Task: estimate the DD-PBE0 on HSE06 geometries result for interstitial oxygen paired with a lattice vacancy (O_i–Vac_Si) in Si (charge -1, spin 1/2, about C2v symmetry, nucleus: Si with 3 Si at 2.33 to 2.38 Å, with the most spin, mean of 2 alike).
Answer: local spin population from Voronoi analysis 0.250 electrons